DFT results

Formula, Space group, System, Theory, Remark, Result
sinoite (Si2N2O), -, "As_i defect, in the lowest form on its migration path", GGA-PBEsol, a rival form or path lies close; not checked against measurements, defect relaxation volume in charge state +1 at EF = E_VBM 5.6 Å^3; defect relaxation volume in charge state +1 at EF = E_CBM 16.0 Å^3
amorphous In-Ga-O with In:Ga = 2:1, -, "O atom (bonded to 2 In and 1 Ga at 1.81 to 2.25 Å), defect-free, quenched sample 6", HSE06 on r2SCAN geometries, such values missed their lab check; a learned potential made the glass, nuclear quadrupole coupling constant C_Q of ¹⁷O -5.93 MHz
substitutional C on the O site plus added H near the a-SiO2/a-InGaZnO4 heterointerface (interface model 2), -, 1.7 Å into the amorphous SiO2 from interface 1, HISS, one site in one model; includes a wider rearrangement of the stack; an unsure charge correction; the passivant doesn't stay bonded at the defect; not checked against measurements, energy gain on capture of a free H atom (positive if bound) without change of the charge state +4 2.98 eV; energy gain on capture of a free H atom (positive if bound) without change of the charge state +3 2.64 eV
Al7BN8, "Cm, No. 8", "Li_B defect, an ordered alloy, in the growth that favours it most, with chemical potentials relative to the elements of -0.66 eV for Li and -1.72 eV for B", r2SCAN with HSE06 band edges, the host itself is unstable; the chemical potentials are unsure; not converged with the cell's size; an unsure finite-size correction; not checked against measurements, E_form at the VBM (q = +4) 0.88 eV; E_form at the VBM (q = +3) 1.26 eV
amorphous In-Zn-O with In:Zn = 2:1, -, "O atom (neighbours In at 2.10 Å (which has 5 O), In at 2.14 Å (5 O), In at 2.19 Å (5 O), In at 2.21 Å (6 O); 3.18 Å from the defect) at an O vacancy holding one H (charge +1; as H on metal; the missing O was bonded to 2 In and 2 Zn; nearest metals Zn at 1.8 Å, Zn at 2.0 Å, In at 2.1 Å, In at 3.0 Å and In at 3.7 Å)", HSE06 on r2SCAN geometries, such values missed their lab check; a learned potential made the glass; includes a lasting rearrangement of the glass, nuclear quadrupole coupling constant C_Q of ¹⁷O 3.23 MHz; EFG asymmetry parameter η 0.51
Mo, "Im-3m, No. 229", "pair of substitutional ruthenium (replacing molybdenum) and interstitial carbon atoms, 108-site supercell", PBEsol on rescaled r2SCAN geometries, "not checked against measurements; only an order of magnitude, with no vibrational entropy", log10 of the equilibrium association constant K = [XY]/([X][Y]) in dilute solution at 100 °C (pair and free-solute concentrations per host atom) 6.7; log10 of the equilibrium association constant K = [XY]/([X][Y]) in dilute solution at 400 °C (pair and free-solute concentrations per host atom) 3.9
bare zinc-blende ZnS(110), -, "Br atom (bonded to Zn of the surface; accepting an H bond from S) of reacted HBr (split into Br (on Zn) and H (on S)), coverage 0.82 per nm²", r2SCAN on r2SCAN+rVV10 geometries, other products may be lower, Bader effective charge of bromine in the ground state -0.54 e; q_Bader(Br) with the core hole (hole charge included) 0.12 e; core-hole-induced increase in the adsorbate's Bader electron count (overestimates CT) 0.34
amorphous In-Ga-Zn oxide (In:Ga:Zn = 3:1:1), -, "O atom (bonded to 2 In, 1 Ga and 1 Zn; 3.55 Å from the defect) at interstitial H (charge -1; as a hydroxyl; nearest metals In at 2.6 Å, Zn at 2.8 Å, In at 2.8 Å, In at 2.9 Å and In at 3.0 Å)", r²SCAN, "not checked against measurements; a learned potential made the glass; it may ionize in a larger cell; metals trap two of the electrons, and in HSE06 such forms are almost never as stable as charge +1; includes a lasting rearrangement of the glass; without the cell's charged background, about 0.2 eV higher per unit of positive charge; with the core hole its sign may differ", initial-state O 1s core-level binding energy shift relative to the O average in the defect-free film 0.41 eV; initial-state O 1s core-level binding energy shift relative to the same atom in the defect-free structure -0.16 eV
ZB GaAs, -, "Si_As-Va_As, charge +1, spin 1/2, about Cs symmetry, nucleus: As with 4 Ga at 2.45 to 2.48 Å, 2.45 Å from the atom with the most spin", r2SCAN on HSE06 geometries, this charge is never the stable one; the isotropic part lacks core polarization; in a test radical the isotropic part was over 25% off the all-electron value, Fermi contact hyperfine constant of ⁷⁵As 39.3 MHz; ⁷⁵As anisotropic HFCC (A∥ − A_iso)/2 13.1 MHz
bare monoclinic HfO2(-111), -, "band of the Mo-O stretch of O bonded to Mo (one mode per cell) at the reacting site after the step MoF6 → MoF5* + F*, 1.3 nm² cell", rev-vdW-DF2, "such values missed their lab check in r2SCAN+rVV10; other bonds also changed, which the equation doesn't show; the product may have lower forms", harmonic wavenumber 1026 cm⁻¹
amorphous In-Ga-Zn oxide (In:Ga:Zn = 2:1:3), -, "Zn atom (bonded to 3 O and 1 H; to 4 O without the defect; 1.68 Å from the defect) at an O vacancy holding one H (charge -1; as H on metal; the missing O was bonded to 1 In and 3 Zn; nearest metals In at 1.6 Å, Zn at 2.0 Å, Zn at 2.0 Å, Zn at 2.2 Å and Zn at 3.1 Å)", r²SCAN, "not checked against measurements; a learned potential made the glass; it may ionize in a larger cell; metals trap two of the electrons, and in HSE06 such forms are almost never as stable as charge +1; without the cell's charged background, about 0.2 eV higher per unit of positive charge; with the core hole its sign may differ", initial-state Zn 1s core-level binding energy shift relative to the Zn average in the defect-free film 0.47 eV; initial-state Zn 1s core-level binding energy shift relative to the same atom in the defect-free structure 0.00 eV
non-polar orthorhombic (Pbcn) Hf0.5Zr0.5O2 with Se on 1.56% of the anion sites, -, "stress-free, one quasi-random Hf16Zr16O63Se cell", HSE06 on r2SCAN+rVV10 geometries, not checked against measurements, ΔE vs. Pca2_1 -1.1 meV per formula unit